Calculations on P on Pt's site at the intrinsic stacking fault on (111) in Pt (Fm-3m) with r²SCAN (remark: this method missed its lab check; a lower structure may be missing) yield a change in fault energy per 1% of sites, estimated for a dilute random solid solution of -19.5 mJ/m². With r²SCAN, we obtain for gallium on a titanium site at an I2-type (0001) stacking fault in Ti (P6_3/mmc) (remark: this method missed its lab check; this method probably overstates the magnetism) a change in fault energy per 1% of sites, estimated for a dilute random solid solution of -20.7 mJ/m². With r²SCAN, we obtain for beryllium on a rhenium site at an I2-type (0001) stacking fault in Re (P6_3/mmc) (remark: this method missed its lab check; the reference site may not be converged) a change in fault energy per 1% of sites, estimated for a dilute random solid solution of 15.8 mJ/m². Calculations on Au_Ag at the (111) CTB in Ag (Fm-3m) with r2SCAN (VASP) (remark: this method missed its lab check; no larger than its uncertainty) yield a change in fault energy per 1% of sites, estimated for a dilute random solid solution of 0.0 mJ/m².